DFT results

YbAl2Si2 in P-3m1, (11-20) surface, 4.1 Å film
functional: HSE06
remark: doubtful: it includes the strain energy of another functional's geometry
surface energy per unit area: 1.0 J m-2

(100) Ca$_2$Pd$_2$Cu surface in Fdd2, 7.2 Å thick
functional: vdW-DF-cx
remark: doubtful: it includes the strain energy of another functional's geometry
surface energy per unit area: 1.4 J m-2

(100) AgCu$_3$ surface in P4/nmm, 8.2 Å thick
functional: vdW-DF3-opt2
remark: doubtful: it includes the strain energy of another functional's geometry
surface energy per unit area: 1.6 J m-2

(100) Ir$_3$Cu$_4$Al$_3$ surface in P2/m, 16.9 Å thick
functional: vdW-DF-C09
remark: doubtful: it includes the strain energy of another functional's geometry
surface energy per unit area: 2.3 J m-2

(010) ZnAl$_3$ surface in C2/m, 5.6 Å thick
functional: LDA
remark: doubtful: it includes the strain energy of another functional's geometry
surface energy per unit area: 1.1 J m-2

BaSrCu2Si2 in P-3m1, (11-20) surface, 6.1 Å film
functional: LDA
remark: doubtful: it includes the strain energy of another functional's geometry
surface energy per unit area: 1.1 J m-2

(11-20) MgY$_2$CoO$_6$ surface in R-3, 5.4 Å thick
functional: r2SCAN+rVV10
remark: doubtful: it includes the strain energy of another functional's geometry
surface energy per unit area: 1.4 J m-2

(11-20) SrZrPI surface in R3m, 4.0 Å thick
functional: PBEsol
surface energy per unit area: 0.7 J m-2